Within DFT (r2SCAN), HfTiMo (P3m1) (remark: the magnetic order is undecided) is found to have a largest atomic moment of 0.21 μB, a magnetisation of 0.00 T, a size of the spin polarisation at Fermi level of 0.00 % and a lead of parallel spins over the best other order of -1 meV per magnetic atom. ordered Na$_{0.75}$Li$_{0.25}$CdAlP$_2$ (P1) was studied in r2SCAN, with the LDA for the positron, where its positron lifetime in the perfect crystal equals 240 ps. Within DFT (r2SCAN), Ti$_7$Nb$_3$MoB$_{12}$C$_5$ (R3m) is found to have a magnetic moment of 0.0 μB/atom. Within DFT (r2SCAN), Ni4Co4Ga3O16 (P-4m2) is found to have a shear modulus of 74 GPa and a Young's modulus of 197 GPa. AgCO$_3$(110) surface (Cmcm) was studied in DFT (r2SCAN), where its ionization potential equals 6.7 eV. Within r2SCANh, WSi$_2$N$_4$ (P6$_3$/mmc) is found to have a volume of 10 Å³/atom. Within DFT (r2SCAN), PtVO$_4$ (I4$_1$md) is found to have a theoretical band gap of 0.7 eV. Al$_8$P$_2$S$_9$ (C2) was studied in hybrid DFT (HSE06), where its magnetic moment equals 0.0 μB/atom. Within r2SCAN+U+rVV10, Cu$_5$CdSi$_8$O$_{20}$(OH)$_4$ (P1) is found to have a formation energy of -2.2 eV/atom. The (001) surface of Zr2GeSi3 (Pmma) (slab: large) was studied in DFT (r2SCAN), where its adsorption energy of H by r2SCAN equals -0.15 eV, its adsorption energy of CO by r2SCAN equals -0.83 eV and its adsorption energy of H less that of CO by r2SCAN equals 0.68 eV. Y2Al25N27 (F222) was studied in DFT (r2SCAN), where its volume equals 11 Å³/atom. zinc-blende CoN(110) surface was studied in DFT (r2SCAN), where its surface energy equals 1.5 J/m2.